Formula; Space group; Functional; Bulk elastic modulus [GPa]
MnFeAl; P4/nmm; r²SCAN; 107
HfTaMn; I4mm; r²SCAN; 180
Pr2CoGa4Si2; I4/mmm; r²SCAN; 88
Magnéli phase Ti6O11; P-1; r²SCAN; 202
1T-TiSeS; P3m1; r2SCAN+D4; 36
Sr8Mn15AgSb16; Cm; r2SCAN+rVV10; 47
V2Co21B6; Fm-3m; r²SCAN; 227
Ho4In3; R-3; r2SCAN+rVV10; 64
Pb2Ti3O8; C2/m; r2SCAN+U; 76
Sc2Mg2Pd; I4/mmm; r²SCAN; 62
LaCoB; P4/nmm; r²SCAN; 65
Mn6Fe7; C2/m; r²SCAN; 106